First-principles data

compound & space group & case & theory & remark & result \\
\hline
HfPd9Si2 & P4/mmm & - & PET-MAD-S 1.6 (machine-learned potential) & - & volume per atom 14.7 A^3/atom \\
HgS$_2$Te$_3$Zn$_4$ & Cm & -1.5% biaxial strain in the (001) plane & DFT-PBEsol & - & volume per atom 25.0 A^3/atom \\
Al$_3$Hf$_3$PdPt$_2$ & P$\bar{6}$2m & - & DFT-r2SCAN & - & crystal density 11.83 g/cc; mean nearest-neighbour (NN) spacing 2.666 Å; lattice parameter a 7.132 Å; cell length c 3.547 Å; avg. NN distance at the Pd site (6 neighbors) 2.552 Å \\
MnFe8Pt2Pd & Amm2 & +2.25% shear strain between [001] and [010] & r²SCAN+rVV10 & not the ground state & net magnetization 2.39 Bohr magnetons per atom \\
Cr$_3$Ni$_2$ & P4/mmm & - & MEAM (force field) & - & volume per atom 11.5 A^3/atom \\
Ag$_4$In$_4$S$_3$Se$_5$ & P1 & +2% biaxial strain in the (001) plane, other dimensions held & DFT-HSE06 & - & mean nearest-neighbour (NN) spacing 2.565 Å; minimum first-shell coordination distance d$_{min}$ of S 2.495 Å; d$_{max}$ from S to its first coordination shell 2.652 Å \\
Fe$_3$Mn$_3$Ni$_2$Pt$_2$ & P4mm & at 6 GPa & HSE03 & - & net magnetization 2.27 Bohr magnetons per atom \\
monoclinic Nb$_{2}$SnReSe$_{8}$ & Cm, no. 8 & uniaxial [010] strain of +1.5% & r²SCAN+rVV10 & doubtful: the average over energy may be far from the value at the Fermi level itself, and can even change the other way & density of states N(E) averaged over approximately E$_F$ ± 0.4 eV 0.349 states/eV per atom \\